With transition-state theory on r²SCAN+rVV10, we obtain for hexamethyldisilazane adsorbed on SiOCH, modeled as methylated amorphous SiO2 with 2.8 Si-CH3 and 1.4 OH per nm² (in-plane cell area 1.45 nm², pressure of the gas 10 Pa) (remark: not checked against measurements; one patch of a glass that a learned potential made; the slab may have a lower form) a log10 of the equilibrium fractional coverage by the intact molecule, ignoring reactions (250 °C) of -6.1.
Calculations on t-phase Hf0.5Zr0.5O2 (space group P42/nmc) with 6.25 cation% Ce (epitaxially strained to the (111) plane of the polar phase at -2% biaxial strain, in its own lowest-energy orientation, single Hf15Zr15Ce2O64 SQS) with r²SCAN+rVV10 (remark: not checked against measurements; the tetragonal cell is distorted, and is tetragonal only on average) yield a shortest edge of the pseudocubic cell of 5.129 Å, a middle edge of the pseudocubic cell of 5.136 Å and a longest edge of the pseudocubic cell of 5.288 Å.
With RPBE, we obtain for wolfram (Im-3m) (fully relaxed (123)[11-1] shear deformation) a true shear stress (at 21% shear strain) of 19.1 GPa, a true shear stress (at 24.5% shear strain) of 18.8 GPa and a true shear stress (at 28% shear strain) of 14.7 GPa.
With RPBE on rescaled r²SCAN geometries, we obtain for H trapped at a vacancy of Si in trimolybdenum silicide (Pm-3n) (hydrogen with 3 Mo in its first coordination shell) (remark: not checked against measurements) a binding energy of interstitial H to the vacancy (positive if they attract, without zero-point energy) of 1.28 eV and a binding energy of interstitial H to the vacancy (positive if they attract, with zero-point energy from r2SCAN) of 1.39 eV.
Calculations on an O vacancy in amorphous InGaZnO4 of low density (4.75 g/cm³) (168-atom sample no. 5) with HISS + transition-state theory with r²SCAN prefactors (remark: a learned potential made the glass; not checked against measurements; the highest saddle's energy is only estimated; corrected for the glass's own relaxation) yield a log10 of the defect's diffusivity in cm²/s (charge +2, at 100 °C) of -22.5, a log10 of the defect's diffusivity in cm²/s (charge +2, at 200 °C) of -18.0, a log10 of the defect's diffusivity in cm²/s (charge +2, at 300 °C) of -15.1 and a log10 of the defect's diffusivity in cm²/s (charge +2, at 400 °C) of -13.1.
With r²SCAN+rVV10, we obtain for tetragonal (P42/nmc) ZrO2 (clamped to the polar phase's (101) plane at +2% biaxial strain, in its own lowest orientation) (remark: this method missed its lab check) a mean static permittivity (at fixed strain) of 47.5, a static permittivity normal to the film (at fixed strain, with its fourfold axis at about 45° to the film's normal) of 38.4, a lowest principal static permittivity (at fixed strain) of 17.5, a middle principal static permittivity (at fixed strain) of 60.2 and a highest principal static permittivity (at fixed strain) of 64.8.
With RPBE//rev-vdW-DF2, we obtain for the reaction Mo(OH)* + H* → Mo* + H2O* on Si-terminated hexagonal MoSi2(10-11) (remark: this method puts whole depositions too far uphill) a reaction energy (each species adsorbed separately) of 1.58 eV.
Calculations on a surface Ru atom (bonded to 3 H and 9 Ru, and to Cl of the adsorbate; 0.1 Å above the adsorbate-free surface's top heavy atom; one of 3 alike) beside adsorbed atomic Cl on Ru(0001) with 1 ML of H in fcc sites (0.99 nm⁻² coverage) with r²SCAN ΔSCF on r²SCAN+rVV10 geometries yield a core-level Ru 3d5/2 binding energy (from the Fermi level, calibrated to one measured line) of 279.81 eV, a core-level Ru 3d5/2 binding-energy shift (relative to the substrate's own line) of -0.19 eV, an initial-state part of the Ru 3d5/2 shift (relative to the substrate's own line) of -0.10 eV and a final-state (screening) part of the Ru 3d5/2 shift (relative to the substrate's own line) of -0.09 eV.
With transition-state theory with Eckart tunneling on ωB97M-V//ωB97X-D3(BJ), we obtain for the insertion MoOCl3(g) + SiCl2(g) → MoO(SiCl3)Cl2(g) (remark: this method missed its lab check on rates; in ωB97M-V at 300 °C it's limited by collisions, so only an upper bound; overstated, as the saddle lies below the reactants; may be far slower at low pressure) a log10 of the rate constant in cm³ molecule⁻¹ s⁻¹ (100 °C, high-pressure limit) of -9.6, a log10 of the rate constant in cm³ molecule⁻¹ s⁻¹ (200 °C, high-pressure limit) of -9.5, a log10 of the rate constant in cm³ molecule⁻¹ s⁻¹ (300 °C, high-pressure limit) of -9.5 and a log10 of the rate constant in cm³ molecule⁻¹ s⁻¹ (400 °C, high-pressure limit) of -9.4.
With r²SCAN on r²SCAN+rVV10 geometries, we obtain for a surface O atom (bonded to H and 2 Al, and to Al of the adsorbate; 0.1 Å above the adsorbate-free surface's top heavy atom) beside the adsorbed product of the step O-H* + O-AlMeCl* → (O)2AlCl* + CH4 (earlier: AlMe2Cl monomer binds at O-H and loses Me as CH4) on hydroxyl-covered (0001) face of alpha-Al2O3 bearing 15.3 bridged OH groups per square nanometre (0.73 nm⁻² coverage) (remark: the product may have lower forms) a Bader charge of O (ground state) of -1.52 e and a Bader charge of O (with the core hole, counting its charge) of -1.11 e.
Calculations on gaseous MoOCl4⁺ (doublet, cation of: tetrachlorooxomolybdenum) with ωB97X-D3(BJ) yield a zero-point energy of 0.257 eV, a lowest harmonic wavenumber of 54 cm-1 and a highest harmonic wavenumber of 1172 cm-1.
With PBE0-D3(BJ)//ωB97X-D3(BJ), we obtain for dissociative electron attachment to gas-phase RuOBr4 yielding RuOBr3⁻ + Br (remark: not checked against measurements) a thermochemical threshold energy at 0 K of -2.59 eV.
With ωB97M-V without VV10//ωB97X-D3(BJ), we obtain for gaseous GeMeEt (name: ethyl(methyl)germanium) (remark: not checked against measurements) a mean static electronic polarizability of 11.3 Å³.
With transition-state theory on rev-vdW-DF2//r²SCAN+rVV10, we obtain for the reaction Mo(CO)6 → Mo(CO)6* (between the inhibitors) at a full inhibitor layer of butylamine (bound by BuNH2 → C4H10N* + ½ H2; 5.9 per nm²), less one molecule per cell, on clean Mo(110) (in-plane cell area 1.54 nm², pressure of the gas 10 Pa) (remark: not checked against measurements; from a constrained structure, not a true saddle; its electronic state is in doubt; the top may be a constrained point on the way into the layer; with estimated vibrations) a log10 of the net rate per site in s⁻¹, ignoring competing reactions (150 °C) of -19.6, a log10 of the net rate per site in s⁻¹, ignoring competing reactions (250 °C) of -16.5 and a log10 of the net rate per site in s⁻¹, ignoring competing reactions (350 °C) of -14.3.
Calculations on the gas-phase transition structure for abstraction by H from RhCl(PF3)2, forming Rh(PF3)2 and HCl (reaction path with spin multiplicity 2) with ωB97X-D3(BJ) yield a Rh-Cl distance (breaking bond) of 2.39 Å, a Rh-Cl Mayer bond order (breaking bond) of 0.62, a H-Cl distance (forming bond) of 1.57 Å and a H-Cl Mayer bond order (forming bond) of 0.47.
Calculations on an O atom (bonded to 2 In and 2 Zn; 3.18 Å from the defect) at an O vacancy holding two H (charge +2; as one H on metal and a hydroxyl; the missing O was bonded to 2 In and 1 Zn; nearest metals Zn at 1.9 Å, In at 2.0 Å, In at 2.3 Å, In at 3.2 Å and In at 3.4 Å) in amorphous In-Zn oxide (In:Zn = 1:1) with HSE06 on r²SCAN geometries (remark: such values missed their lab check; a learned potential made the glass) yield a quadrupole coupling C_Q of ¹⁷O of -2.26 MHz.
With r²SCAN+rVV10//rev-vdW-DF2, we obtain for adsorbed CH4 on Al/Ir-terminated IrAl(110) (remark: the same calculation in rev-vdW-DF2 missed its lab check on binding energies) a harmonic free energy of adsorption at 10 Pa (200 °C) of 0.67 eV, a harmonic free energy of adsorption at 10 Pa (300 °C) of 0.82 eV and a harmonic free energy of adsorption at 10 Pa (400 °C) of 0.97 eV.
Calculations on the process CHF2CF2CH2F(g) + e⁻ → CHF2CF2CH2(g) + F⁺(g) + 2e⁻ (parent molecule: 1,1,2,2,3-pentafluoropropane) with r²SCAN-D4//ωB97X-D3(BJ) yield a thermochemical threshold energy at 0 K of 22.02 eV.
Calculations on aniline adsorbed on clean a-HfO2 surface (in-plane cell area 1.19 nm², pressure of the gas 10 Pa) with transition-state theory on HSE06-D3(BJ)//r²SCAN+rVV10 (remark: not checked against measurements; one patch of a glass that a learned potential made) yield a log10 of the equilibrium fractional coverage by the intact molecule, ignoring reactions (250 °C) of 0.0.
With PBE0-D3(BJ)//ωB97X-D3(BJ), we obtain for the electron-induced fragmentation of gas-phase ZrF into F⁺, a neutral zirconium atom and 2 outgoing electrons (remark: not checked against measurements; a ground state's spin is unsure; an atom's spin-orbit lowering may be too small) a thermochemical threshold energy at 0 K of 23.71 eV.
Calculations on SrPdGa3 (Cmcm) (r2SCAN structure, axes c < a < b) with r²SCAN + spin-orbit coupling yield a mean Fermi velocity of 7.15 ×10⁵ m/s.
Calculations on wurtzite GaN with 4.17% B on the cation sublattice (biaxially strained (0%) (0001) film, single Ga46B2N48 SQS, coherent polarization reversal through the layered hexagonal phase) with LDA (remark: not checked against measurements) yield a switching barrier of 546.0 meV per formula unit and an energy of the reversed state relative to the start, with the dopants left in place of 0.0 meV per formula unit.
With ωB97M-V//ωB97X-D3(BJ), we obtain for the gas-phase ion-pair formation e⁻ + HMe-amd → Me-amd⁺ (rearranged) + H⁻ + e⁻ (parent molecule: N,N'-dimethylacetamidine) (remark: not checked against measurements) a thermochemical threshold energy at 0 K of 11.45 eV.
With r²SCAN+rVV10 on r²SCAN geometries, we obtain for cleavage through a sheet of Ge on Cu sites in the (111) plane of copper (Fm-3m) (Ge areal density 4.52 nm⁻², i.e. 1 per 4 in-plane primitive cells, uncharged cell, interlayer spacing 2.06 Å at the cut) (remark: not checked against measurements) a relaxed work of separation (both faces together) of 3.09 J/m².
Calculations on the reaction CH2CH(O)CHC* → CHCH(O)CHC* + H* on Ir(111) with r²SCAN+rVV10//rev-vdW-DF2 (remark: not checked against measurements) yield a reaction energy (each species adsorbed separately) of 0.33 eV.
Calculations on an isolated pair of neutral Ta and Ir atoms (lowest electronic state found, the interaction energy over the bare nuclei's repulsion) with scalar-relativistic r²SCAN (remark: not checked against measurements) yield a screening function (1 Å apart) of 0.00342.
Calculations on O-site vacancy in amorphous quaternary In–Ga–Zn–O, In:Ga:Zn = 2:1:3 with HSE06 (relaxed in HSE06) + transition-state theory with r²SCAN prefactors (remark: a learned potential made the glass; not checked against measurements) yield a standard deviation over samples of the activation energy of the defect's diffusivity (charge +2, 100 to 400 °C) of 0.29 eV.
With r²SCAN+rVV10, we obtain for Ti-substituted Pca2₁ ZrO2, 6.25% of cation sites ((111) film, in-plane biaxial strain -3%, a single quasi-random Zr30Ti2O64 configuration, best (lowest) unconstrained path found for reversing P in 32 f.u.) a volume per cation site (at the transition state) of 32.42 Å³ and a calculated band gap (at the transition state) of 3.5 eV.
With r²SCAN+rVV10, we obtain for a shorted capacitor of polar (Pca21) ZrO2 (001) between Cu(111) electrodes (8 cation planes thick, fcc Cu strained to fit the film, abrupt single-domain model, polarization counted from cubic fluorite, at the interface that the polarization points away from) (remark: not checked against measurements) a distance from the film's outermost cations to the electrode's first plane of 2.88 Å, a buckling of the electrode's first plane of 0.32 Å, a Bader charge of the nearer half of the electrode of 2.42 e/nm², a mean Bader charge of the film's outermost O of -1.25 e and a greatest height of the film's O beyond its outermost cations of 1.32 Å.
With r²SCAN+rVV10, we obtain for the reaction GeCl4(g) → GeCl3* + Cl* (dissociative adsorption; the two halves go to facing atoms of two dimer rows) at whichever two nearby dimer atoms give the lowest path (bare Ge and bare Ge) on clean Ge(001)-(2×1) surface (surface supercell of 2.56 nm²) a length of the new Ge-Ge bond in the product of 2.47 Å and a length of the new Cl-Ge bond in the product of 2.22 Å.
With rev-vdW-DF2, we obtain for Cl on Se's site beside Cl on Se's site in the same plane in free-standing monolayer 2H-WSe2 (remark: such values missed their lab check) a transition level above valence band (+2/+1) of 0.15 eV, a transition level below conduction band (+2/+1) of 1.45 eV, a transition level relative to the vacuum level (+2/+1) of -5.17 eV, a transition level above valence band (+1/0) of 0.67 eV, a transition level below conduction band (+1/0) of 0.93 eV and a transition level relative to the vacuum level (+1/0) of -4.65 eV.
With RPBE//rev-vdW-DF2, we obtain for cyclo[CH2CH2CH2CHCH]_ads → cyclo[CH2CH2CHCHCH]_ads + H_ads at the Al/Sc-terminated Al3Sc(111) surface an energy of the transition state relative to the gas-phase reactant of 0.91 eV.